Simulation summary

Task: estimate the r2SCAN+rVV10 result for an M-phase (P21/c) Hf0.5Zr0.5O2 (-111) film with 6 layers of metal ions and vacuum on both sides (Hf/Zr in alternate layers, double-sided adsorption, 2 H2O per side, cell area 44 Å²) (remark: not checked against measurements; sensitive to the arrangement of H).
Answer: cation layer 1 effective coordination number (layers numbered from the higher-vacuum-level side) 6.5, cation layer 2 effective coordination number (layers numbered from the higher-vacuum-level side) 6.8, cation layer 3 effective coordination number (layers numbered from the higher-vacuum-level side) 6.7, cation layer 4 effective coordination number (layers numbered from the higher-vacuum-level side) 6.7, cation layer 5 effective coordination number (layers numbered from the higher-vacuum-level side) 6.8 and cation layer 6 effective coordination number (layers numbered from the higher-vacuum-level side) 6.5

Task: estimate the r2SCAN+rVV10 result for an unsupported (100) nanosheet comprising 6 cationic layers of orthorhombic Pbcn-ZrO2 (orientation given for a 5.0 × 5.6 × 5.2 Å bulk cell, each surface with 1 NH in place of 1 O per 29 Å²) (remark: not checked against measurements; the Pbcn crystal isn't quite a minimum; it may have no barrier to the lower form; only metastable).
Answer: CN_eff (cation layer 1 from the surface, two-face average) 4.7, CN_eff (cation layer 2 from the surface, two-face average) 6.2 and CN_eff (cation layer 3 from the surface, two-face average) 5.8

Task: estimate the r2SCAN+rVV10 result for a free-standing (001) film of 4 cation layers cut from polar orthorhombic (Pca21) HfO2 (polar axis c, 1×2 cell, with 1 × (O²⁻ added on the positive face and O²⁻ taken off on the negative face) per 52 Å² cell) (remark: not checked against measurements; it may have no barrier to the lower form; only metastable).
Answer: effective coordination number in cation layer 1, counted from the positively polarized surface 4.8, effective coordination number in cation layer 2, counted from the positively polarized surface 6.8, effective coordination number in cation layer 3, counted from the positively polarized surface 6.7 and effective coordination number in cation layer 4, counted from the positively polarized surface 5.2

Q: What does r2SCAN+rVV10 give for an unsupported ultrathin film of rutile-phase SnO2 (P42/mnm) consisting of 4 cation planes parallel to (110) (2×1 periodicity, peroxide formed by adding 2 O to each face per 43 Å² cell) (remark: not checked against measurements)?
A: The CN_eff (cation layer 1 from the surface, two-face average) is 5.9 and the CN_eff (cation layer 2 from the surface, two-face average) is 6.0.